First-principles data

Q: What does DFT-PBEsol give for Ag1 Bi1 Sr1 (110) in F-43m, no. 216 (5.0 Å film)?
A: The electron affinity is 2.73 eV.

Q: What does DFT (r2SCAN) give for Br2 Cl4 K1 Mg1 Sb1 in C2, no. 5?
A: The formation energy is -1.60 eV/atom.

Q: What does DFT-PBEsol give for the neutral v_Ca defect in Ca2 O3 V1 in Immm, no. 71 (36-atom cell)?
A: The net spin moment of the cell is 2 μB and the largest spin moment on one atom is 2.164 μB.

Q: What does DFT-PBEsol give for the Ag_Cu defect in Cd1 Cu2 Ge1 Se2 Te2 in Fmm2, no. 42 (12.5% Ag)?
A: The density of states within about 0.4 eV of the Fermi level is 0.150 states/eV per atom.

Q: What does DFT-PBEsol give for Au2 Ga2 Y1 in P4/nmm, no. 129?
A: The lowest optical phonon at the zone centre (negative if imaginary) is 39.73 cm⁻¹.

Task: estimate the DFT (r2SCAN) result for the Ni_Co defect in Co1 Cu1 Ir1 Rh1 in P3m1, no. 156 (1 in 9).
Answer: density of states within about 0.4 eV of the Fermi level 0.745 states/eV per atom, spin polarisation near the Fermi level -15.64 %, net spin moment of the cell 28.88 μB and largest spin moment on one atom 2.126 μB

Q: What does hybrid DFT (HSE06) give for Ca1 Cs2 Se2 in Ibam, no. 72?
A: The computed band gap is 3.05 eV.

Task: estimate the PET-OMat-S (machine-learned potential) result for Co1 Ni2 Pt1 (100) in I4/mmm, no. 139 (7.2 Å film).
Answer: surface energy 2.24 J/m2

Task: estimate the mBEEF result for the Sb_As defect (6-fold site) in As2 S1 Se2 in C2/m, no. 12 (1 in 12).
Answer: computed widest gap near the Fermi level 0.828 eV and computed gap between filled and empty levels 0.828 eV
In experiments on undoped As2 S1 Se2 (amorphous), the optical gap is 1.62 eV (298 K, glass; edge at 15% transmission, 0.178 cm thick (absorption about 8 cm-1), optical transmission).

Q: What does hybrid DFT (HSE06) give for Hf1 Te4 (110) in P4/mcc, no. 124 (9.2 Å film)?
A: The electron affinity is 4.51 eV.

Task: estimate the HSEsol result for the neutral V_Zn defect in Cd1 O8 Sn2 Zn3 in R-3m, no. 166 (28-atom cell).
Answer: computed widest gap near the Fermi level 1.145 eV, computed gap between filled and empty levels 0.000 eV, net spin moment of the cell 2 μB and largest spin moment on one atom 0.368 μB

Q: What does MS0 give for Cd1 Pb1 S3 Sn1 (11-20) in P3m1, no. 156 (4.0 Å film) (remark: doubtful: it includes the strain energy of another functional's geometry)?
A: The surface energy is 0.12 J/m2.

Q: What does DFT (LDA) give for Mn2FeB2 in P4/mbm?
A: The density of states within about 0.4 eV of the Fermi level is 0.703 states/eV per atom, the spin polarisation near the Fermi level is 22.43 % and the largest spin moment on one atom is 2.066 μB.

Q: What does MS-PBEl give for Ag4 Sn1 (110) in I4/m, no. 87 (9.2 Å film) (remark: doubtful: it includes the strain energy of another functional's geometry)?
A: The surface energy is 0.88 J/m2.

Task: estimate the DFT-PBEsol result for a neutral Mo vacancy (next to 8 Ge and 2 Si) in Mo2SiGe3 in Cm (36-atom cell).
Answer: density of states within about 0.4 eV of the Fermi level 0.201 states/eV per atom

Task: estimate the DFT-PBEsol result for the neutral V_B defect (site 5 of 5) in B5 Ga2 P6 Sb1 in R3m, no. 160 (42-atom cell, from the pure elements) (remark: doubtful: a label or description may not fit the structure that was computed).
Answer: formation energy 0.72 eV